DFT results

| formula | space group | system | theory | remark | lowest zone-center optical phonon frequency (negative if imaginary) [cm⁻¹] |
|---|---|---|---|---|---|
| rhombohedral Cs2H6GeO6 | R-3, #148 | - | SevenNet-l3i5 (machine-learned potential) | doubtful: it relaxed to a cell whose proportions differ from the given one's by over 8% | 51.48 |
| Hg4SSe2Te | P-4m2 | - | PET-OMat-S (machine-learned potential) | - | 17.09 |
| Mg4NiRh | Cmmm | -2% biaxial strain in the (010) plane | PET-OMat-S (machine-learned potential) | - | 123.8 |
| orthorhombic SiH3Br (silyl bromide) | Cmc2_1, #36 | at 1 GPa | r2SCAN+D3(BJ) | - | 46.37 |